Q: What does DFT (r2SCAN) give for cubic Au4BiCa [F-43m]?
A: The C11 is 129 GPa, the C12 is 86.5 GPa and the C44 is 30.5 GPa.

Task: estimate the DFT (r2SCAN) result for tetragonal Ag2S4SnY [I-4m2].
Answer: ωp 3.39 eV, Fermi velocity vF (rms) 6.26 ×10⁵ m/s, electrical resistivity times electron MFP 27.9 ×10⁻¹⁶ Ω m², minimum plasma frequency 1.63 eV, largest intraband plasma frequency 3.99 eV and resistivity–mean free path product along the best axis 20.2 ×10⁻¹⁶ Ω m²